First-principles data

With HSEsol, we obtain for PtNiSb2 (P-3m1) a volume of 18.2 Å³/atom.
With GGA-PBEsol, we obtain for Ga2Cu2HfMg (P-3m1) a volume of 15.7 Å³/atom.
Calculations on ZnBe2MgSe2S2 (P2) with GGA-PBEsol yield a volume of 18.8 Å³/atom.
With PET-OMat-S (machine-learned potential), we obtain for MgZrIrIn (F-43m) (+3% biaxial strain in the (001) plane) a lowest optical phonon at the zone centre (negative if imaginary) of 117.5 cm⁻¹.
Calculations on GaSrN (P4/nmm) with vdW-DF3-opt2 yield a density of states within about 0.2 eV of the Fermi level of 0.169 states/eV per atom.
Calculations on Zn3Cd3S4Se2 (P3m1) with MACE-MPA-0 (machine-learned potential) yield a lowest optical phonon at the zone centre (negative if imaginary) of 26.62 cm⁻¹.
Calculations on Pb4CdS3Se2 (I4mm) with HSE yield a volume of 26.7 Å³/atom.
Calculations on Zn3Hg2S4Se (R3m) with GGA-PBEsol yield an elastic constant C44 of 20.43 GPa, a Poisson's ratio (Hill average) of 0.342, a longitudinal speed of sound in a polycrystal of 3.992 km/s, a transverse speed of sound in a polycrystal of 1.954 km/s and an elastic Debye temperature of 232.8 K.
With mBEEF, we obtain for Zr2RuIn (P4/mmm) (on the lattice of Zr2FeIn) (remark: doubtful: it relaxed to a cell whose proportions differ from the given one's by over 8%) a density of states within about 0.2 eV of the Fermi level of 0.920 states/eV per atom and a mean Fermi velocity of 2.836 10⁵ m/s.
Calculations on Al3MgBa (I-4m2) (+1% uniaxial strain along [100]) with GGA-PBEsol yield a density of states within about 0.2 eV of the Fermi level of 0.365 states/eV per atom, an energy relative to the unstrained cell of 0.536 meV/atom and a uniaxial stress, positive in tension of 0.711 GPa.
With GGA-PBEsol, we obtain for Al2GaAgCa (I4mm) a lowest optical phonon at the zone centre (negative if imaginary) of 106.8 cm⁻¹, a resistivity from phonons at 300 K (in the basal plane) of 11.75 μΩ cm, a resistivity from phonons at 300 K (along c) of 14.94 μΩ cm, an electron-phonon coupling constant λ of 0.322 and an electrons' mean free path at 300 K of 11.90 nm.
With GGA-PBEsol, we obtain for FeSi-type RuGe (+1% uniaxial strain along [110]) a volume of 14.1 Å³/atom.